[r2SCAN+rVV10] initially bare rutile SnO2(110), after replacing 3.1 O per nm² by 2 Br each, reaction O(surface) + Br2(g) → 2 Br(surface) + 1/2 O2(g), 1.29 nm² cell (remark: not checked against measurements; sensitive to the slab's thickness): mean differential reaction energy over the range from zero to this coverage = -0.78 eV
[LAK on r2SCAN geometries] wurtzite CdS (P63mc) with Ga on 6.25% of the Cd sites (1.2×10²¹ cm⁻³), periodic array of neutral dopants, at the undoped r2SCAN+rVV10 lattice, no spin-orbit coupling (remark: not checked against measurements): doping-induced valence band edge shift (aligned at the host cores) = -0.059 eV, Bloch character retained by the valence band edge = 87 %, percentage contribution of gallium to the valence band maximum (VBM) = 0.1 %, energy shift of the bottom of the conduction band on doping, with the cores of the host atoms lined up = -0.263 eV, conduction-band-edge spectral weight after doping = 85 %, Ga contribution to the conduction band minimum = 13 %
[binary-encounter-Bethe (BEB) theory on Hartree-Fock orbitals with an ωB97M-V threshold] gaseous SiMe3(vinyl), name: vinyltrimethylsilane (remark: this method missed its lab check): σ_max (total electron-impact ionization) = 16.7 Å²
[r2SCAN+rVV10] cubic zinc-blende Al₀.₆₇Sc₀.₃₃N with 8.33% of the cations substituted by Zn and 8.33% by Ti, stress-free, one quasi-random Al24Sc16Ti4Zn4N48 cell: effective number of nearest neighbors of Ti = 3.9, mean bond length around Ti = 1.923 angstrom, effective number of nearest neighbors of N = 3.8, mean bond length around N = 1.961 angstrom
[r2SCAN] an extra Ni atom in amorphous Zr2Al2O7, charge +1, mean over cells' lowest sites (remark: a learned potential made the glass): net atomic charge of Ni from Bader analysis = 0.77 e, total magnetic moment = 1 μ_B
[r2SCAN-D4//ωB97X-D3(BJ)] reactant complex of the gas-phase abstraction Al(CH3CH(CH3)O)(CH3)2 + H → Al(CH3C(CH3)O)(CH3)2 + H2, doublet (remark: not checked against measurements): enthalpy minus the summed enthalpies of the isolated reactants, all at 298 K = -50.0 kJ/mol
[rev-vdW-DF2//r2SCAN+rVV10] α-cristobalite SiO2(101) with 4.9 single silanols per nm², reaction O-WCl4* + H2S → O-WCl3(SH)* + HCl (co-reactant's ligand exchange; following O-H* + WCl5 → O-WCl4* + HCl; the grafted W is bonded to one O and one OH of the surface), 1.63 nm² cell (remark: not checked against measurements): precursor-state adsorption energy before reaction (negative = bound) = -0.83 eV, reaction energy after desorption of the gaseous product, relative to the separated reactants = 0.02 eV, reaction energy at the most stable site found, from separated reactants to separated products = -0.13 eV, E_rxn with the gaseous product still adsorbed, relative to the separated reactants = -0.10 eV, E_des of the gaseous product = 0.12 eV
[harmonic transition-state theory on r2SCAN+rVV10//rev-vdW-DF2] reaction SiH3Cl* → SiH3* + Cl* on Si-terminated IrSi(011) (axes b < a < c) precovered with 8.9 Cl per nm², 1.57 nm² cell (remark: the same calculation in rev-vdW-DF2 missed its lab check on clean surfaces' barriers; the layer rearranges into a higher form than its reference, and a lower one may exist): log10 of the forward rate coefficient in s⁻¹ at 200 °C = -11.3, log10 of the forward rate coefficient in s⁻¹ at 300 °C = -7.3, log10 of the forward rate coefficient in s⁻¹ at 400 °C = -4.4, lg(k_rev/s⁻¹) at 300 °C, site-normalised, unit coverages = -11.7, common logarithm of the reaction probability per surface collision from the gas phase at 300 °C, layer blocking not included = -20.2